Calculated properties

Q: What does HSE06 ΔSCF on r²SCAN+rVV10 geometries give for an F atom (bonded to 2 Hf of the surface) of the adsorbed product of the step MoF6 → MoF5* + F* on HfO2(-111) (monoclinic, clean surface) (coverage 0.76 × 10¹⁴ cm⁻²) (remark: not checked against measurements; the product may have lower forms)?
A: The F 1s BE shift (reference: F attached to Mo in MoF6 vapor) is -2.98 eV.